sX-LDA predicts that CsLiO2 (C2/c) has a calculated band gap of 4.02 eV.

GAM predicts that SrMnSn (P4/nmm) (at 1 GPa) has a maximum local spin moment of 4.127 μB.

PBEsol gives tetragonal MnCo2InN (P4/mmm, no. 123) (-0.8% uniaxial deformation along [001]) a density of electronic states g(E) within roughly 0.2 eV on either side of the Fermi level of 1.114 states/eV per atom, a spin polarization around the Fermi energy of -15.88 %, a maximum local spin moment of 1.950 μB, a spin-orbit-induced magnetic anisotropy energy (positive for an easy axis) of -0.015 meV atom⁻¹, a MAE density (easy axis if positive) of -0.217 MJ/m³ and a mL (most magnetic element) of 0.028 μB.

HSE06 gives triclinic Rb2Al2Se3S (P1, no. 1) (at p = 3 GPa) a distance from aluminum to the furthest atom in its first coordination sphere of 2.378 Å and a ΔV/V of -14.20 %.

PBEsol gives tetragonal TaMnIrRh (I-4m2, no. 119) an a-axis lattice constant of 3.901 Å, a unit-cell edge length c of 7.451 Å, a density of 15.55 g cm⁻³ and a mean nearest-neighbor separation of 2.697 Å.

Measurements on unstrained InGaZnO4 (amorphous) find an electron mass of 0.34 m_e. mBJ gives rhombohedral InGaZnO4 (indium gallium zinc oxide) (R3m, no. 160) ((10-10) in-plane biaxial strain of +1%) an electron effective mass of 0.33 m_e.

HSE06 gives monoclinic Zn2CdPb4STe6 (Cm, no. 8) (same cell size and shape as Zn2CdHg4STe6) a calculated lowest direct band-gap energy E_dir of 1.122 eV.

MACE-MPA-0 (machine-learned potential) gives Ag3PTe4 (P-43m) a lowest zone-center optical phonon frequency (negative if imaginary) of 29.21 cm^-1.